Computed values

r²SCAN run on lithium osmium oxide (LiOsO3) (R-3c) finished: average spin moment ms per Os site including the moments it induces = 2.03 μB
r2SCAN+U+rVV10 run on Rb2Cu2MnCl6 (C2/m) finished: average spin moment ms per Mn site including the moments it induces = 5 μB
r2SCAN+U run on triple perovskite Ba3NiNb2O9 finished: average spin moment ms per Ni site including the moments it induces = 2 μB
r²SCAN run on francium lithium manganese selenide (FrLiMnSe2) (I-4m2) finished: average spin moment ms per Mn site including the moments it induces = 4.86 μB